First-principles data

We ran rev-vdW-DF2//r²SCAN+rVV10 on tetrakis(dimethylamido)hafnium adsorbed on a full inhibitor layer of butanoic acid (bound by nPrCOOH + NH2* → C4H7O2* + NH3; 4.3 per nm²), less one molecule per cell, on amorphous Si3N4 with 4.3 NH2 and 4.3 NH per nm² (1.16 nm² cell) (remark: not checked against measurements; one patch of a glass that a learned potential made; the slab has a lower form) and found that its adsorption energy for molecular (undissociated) adsorption, negative if favourable is -0.67 eV.
We ran r2SCAN on S on O's site in monoclinic HfO2 (space group P21/c) (in its lowest form at each charge) (remark: not checked against measurements) and found that its charge-state -1 relaxation volume, Fermi level pinned to the valence band edge is 6.5 Å3 and its V_rel (q = -1, E_F = CBM) is 5.6 Å3.
We ran RPBE//r²SCAN+rVV10 on the reaction Ge2H5* → GeH* + GeH4(g) (elimination from an adsorbed fragment; the group's GeH3 leaves with one of its own H atoms) at two bonded surface atoms (Si-Ge2H5 and Si-H) on H-terminated Si(110) except at the reaction site (1.25 nm² supercell) (remark: not checked against measurements) and found that its ΔE‡ is 1.47 eV, its reverse reaction barrier relative to the adsorbed product state is 0.26 eV and its effective energy barrier including the desorption step (largest climb from any state to any later state) is 1.47 eV.
When an MFM capacitor at 0 V (ferroelectric: tetragonal P4mm PbTiO3 (001), both electrodes: Pt (001)) (17 cation planes thick, ending in PbO, fcc Pt strained to fit the film, abrupt single-domain model, with Ca in place of all the outermost cations at its top interface, polarized away from the top interface, planes counted from the interface that the polarization points away from) is calculated with r²SCAN+rVV10 (remark: not checked against measurements), the cation ⟨q_Bader⟩ in cation layer 7 is 1.43 e, the cation ⟨q_Bader⟩ in cation layer 8 is 2.29 e, the cation ⟨q_Bader⟩ in cation layer 9 is 1.43 e, the cation ⟨q_Bader⟩ in cation layer 10 is 2.29 e, the cation ⟨q_Bader⟩ in cation layer 11 is 1.43 e and the cation ⟨q_Bader⟩ in cation layer 12 is 2.30 e.
When the appearance of Cl⁺ from gaseous TiCl(OH)2 under electron impact (co-products: Ti(OH)2 + 2 e⁻) is calculated with B2GP-PLYP-D3(BJ)//ωB97X-D3(BJ) (remark: not checked against measurements), the thermochemical reaction threshold ΔE(0 K) is 17.71 eV.
When a loss peak (mostly the C-H stretch of CH bonded to three C) in the infrared difference spectrum (after less before, reacting groups only, field normal to the surface, 20 cm-1 line width) of the step C-H* + HfCl4 → C-HfCl3* + HCl on H-terminated diamond(111) (one H per surface C atom) (0.9 nm² surface cell) is calculated with r²SCAN+rVV10 (remark: the product may have lower forms), the harm. freq. is 2920 cm^-1.
We ran r2SCAN on an O atom (bonded to 2 In, 1 Ga and 1 Zn; 3.44 Å from the defect) at an O vacancy holding one H (charge +1; as H on metal; the missing O was bonded to 2 Ga and 1 Zn; nearest metals Ga at 1.9 Å, Zn at 2.4 Å, Ga at 2.9 Å, Ga at 3.0 Å and In at 3.5 Å) in amorphous InGaZnO4 (a-InGaZnO4) (remark: such values missed their lab check; a learned potential made the glass) and found that its electric quadrupole coupling constant C_Q of the O-17 nucleus is 3.28 MHz and its electric field gradient asymmetry parameter is 0.66.
We ran CCSD(T)//ωB97X-D3(BJ) on the electron-induced heterolytic cleavage RhH(CO) → Rh(CO)⁺ + H⁻ in the gas phase (remark: not checked against measurements; some of this molecule's thresholds have a large triples correction) and found that its thermochemical reaction threshold ΔE(0 K) is 10.02 eV.
We ran ωB97M(2)//PBE0-D3(BJ) on the gas-phase reaction SbCl2(OSiMe3) → SbCl2 + OSiMe3 (remark: not checked against measurements) and found that its BDE_298 is 384.8 kJ mol⁻¹.
We ran r2SCAN on one N atom replacing one O atom in amorphous In-Ga-Zn oxide (In:Ga:Zn atomic ratio 1:3:2) (replacing O that had bonds to Ga (1.84 and 2.01 Å) and Zn (1.98 and 2.16 Å), n-type limit (E_F at CBM), ½N2 and ½O2 reservoirs) (remark: a learned potential made the glass; not checked against measurements, and a related check on crystals missed; one site in one model) and found that its formation energy at charge +1 is 5.12 eV and its formation energy at charge -1 is 3.44 eV.
When an O atom (bonded to 3 In and 1 Zn; 3.83 Å from the defect) (the higher in shift of 2 such) at an O vacancy (charge +2; the missing O was bonded to 4 In; nearest metals In at 1.8 Å, In at 2.3 Å, In at 2.7 Å, In at 2.7 Å and In at 3.4 Å) in amorphous indium zinc oxide with an atomic In:Zn ratio of 1:1 is calculated with r2SCAN (remark: not checked against measurements; a learned potential made the glass; the structure isn't a minimum in HSE06; includes a lasting rearrangement of the glass; without the cell's charged background, about 0.2 eV higher per unit of positive charge; with the core hole its sign may differ), the initial-state O 1s core-level binding energy shift relative to the O average in the defect-free film is 0.67 eV and the O 1s BE shift (initial state only, same atom, defective minus pristine) is 0.36 eV.
We ran ωB97M-V/SMD//B3LYP-D4 on the first transition state in the aqueous oxidation of the Si-Ge bond of Si(GeH3)2(OH)-GeH3 (a cluster model of SiGe) by H2O2 (3 further explicit waters, etchant at 1 mol/L, multistep oxidation; at this point: Si-O forms and H transfer) and found that its Si-Ge Wiberg bond order (bond to the leaving group) is 0.91, its IAO partial charge of the central Si is 0.75 e, its IAO partial charge of the leaving germanium atom is 0.17 e and its Wiberg bond order of the Si–O bond being formed is 0.32.
We ran ωB97M-V/SMD//B3LYP-D4 with no outer waters on [Ta(C4H5NO4)(OH)3] in aqueous solution (distorted octahedral, singlet, ligand bound by 1 amine N and 2 carboxyl O; ligand, in any protonation state: L-aspartate) and found that its IAO charge on Ta is 1.98 e, its intrinsic atomic orbital charge on the L-aspartate ligand is -0.97 e, its average intrinsic atomic orbital (IAO) charge per OH ligand is -0.34 e and its IAO partial charge of the most positively charged hydrogen atom is 0.428 e.
When MoO2Cl2 adsorbed on a full inhibitor layer of iodoethane (bound by EtI + H* → C2H5* + HI; 4.5 per nm²) on amorphous Al2O3 film surface with an areal OH density of 7.2/nm² (10 Pa gas pressure, 1.11 nm² cell) is calculated with transition-state theory on rev-vdW-DF2//r²SCAN+rVV10 (remark: not checked against measurements; one patch of a glass that a learned potential made; the slab has a lower form; with estimated vibrations), the common logarithm of the fraction of sites occupied by the intact molecule at equilibrium at 400 °C, disregarding reactions is -8.2.
When the reaction NH2* + O* → NH* + OH* on the Co/Si-terminated CoSi2(110) surface is calculated with rev-vdW-DF2 (remark: this method missed its lab check; the top lies below the separated reactants or products), the ΔE‡ from the separately adsorbed reactants is 0.65 eV.
We ran r²SCAN+rVV10 on the Ir_6 cluster on α-cristobalite SiO2(101) (4.9 NH2/nm²) (remark: the surface is metastable, as it has a lower form; this method missed its lab check; reactions weren't searched for, so a lower one may exist) and found that its relative energy of the surface-bond-cleaving geometry versus the lowest-lying intact geometry is 0.10 eV.
We ran optB88-vdW//rev-vdW-DF2 on the elementary step SiH2CH3* + * → CH3* + SiH2* on Ru(0001) (remark: not checked against measurements; a bond is so stretched that an adsorbate may be little more than its pieces) and found that its reaction energy with each species adsorbed separately is 0.44 eV.
We ran LDA on a brookite TiO2 supercell of 16 formula units with 2 Ti replaced by B and 1 O removed (lowest in energy of the arrangements tried, cell shape and volume relaxed) (remark: the same calculation in r2SCAN+rVV10 missed its lab check; these methods wrongly put other TiO2 phases below rutile; the brookite cell's phonons weren't tested) and found that its relative phase energy E − E(rutile) is -7.2 meV per formula unit.
When Nd-doped monoclinic ZrO2 (P21/c) with Nd on 6.25% of cation sites and charge-compensating vacancies on 1.56% of O sites (epitaxially strained to the (111) plane of the polar phase at 0% biaxial strain, in its own lowest-energy orientation, single Zr30Nd2O63 SQS) is calculated with r2SCAN (remark: not checked against measurements), the short lattice constant of the pseudocubic cell is 4.981 Å, the intermediate pseudocubic lattice constant is 5.124 Å and the max(a_pc, b_pc, c_pc) is 5.324 Å.
When Al/Co-terminated CoAl(110) with adsorbed AlH(CH3)2 is calculated with rev-vdW-DF2 (remark: some starts fell apart, so it may be short-lived), the ZPE change on adsorption is 0.02 eV, the q_ads (Bader) is 0.19 e, the adsorption-induced work function shift Δφ for a surface area of 0.91 nm² per adsorbate is -0.01 eV and the highest adsorbate normal-mode frequency (harmonic approximation) is 2985 cm^-1.
We ran RPBE on N at the coincidence-site interface formed by joining Mo(110) to Ru(0001) (one solute per 1.05 nm² of interface, lattice-matched at 15:16 surface cells with a 24.7° twist, mismatch strain of 3% and 0.9% taken up by Ru) (remark: the same calculation in r2SCAN missed its lab check; an idealized interface, with no sites tried inside the Ru) and found that its Rice-Wang embrittlement energy per solute atom, signed negative for embrittlers and positive for cohesion enhancers, solute ending up on the Ru fracture surface is -1.22 eV.
We ran r²SCAN-D4//ωB97X-D3(BJ) on the ZnCl2···HCOOH precursor complex on the gas-phase protolysis pathway to Zn(HCOO)Cl + HCl (singlet spin state) (remark: not checked against measurements) and found that its enthalpy relative to the separated reactants at 298 K is -84.4 kJ mol⁻¹.
When H_i defect in amorphous In-Zn oxide, cation ratio In:Zn = 1:2 (model 1 (156 atoms/cell)) is calculated with r²SCAN + transition-state theory (remark: a learned potential made the glass; not checked against measurements), the H/D diffusivity ratio, D_H/D_D, at 100 °C is 2.0, the H/D diffusivity ratio, D_H/D_D, at 200 °C is 1.8, the H/D diffusivity ratio, D_H/D_D, at 300 °C is 1.6 and the H/D diffusivity ratio, D_H/D_D, at 400 °C is 1.5.
When a full inhibitor layer of butanethiol (bound by BuSH + OH* → C4H9S* + H2O) on wurtzite CoO(0001) with 5.7 bridging OH per nm² (a model of cobalt's native oxide) (1.40 nm² cell, 5.7 molecules per nm²) is calculated with r²SCAN+rVV10, the HOMO level of the slab relative to vacuum is -3.96 eV and the E_CBM − E_vac of the slab is -2.97 eV.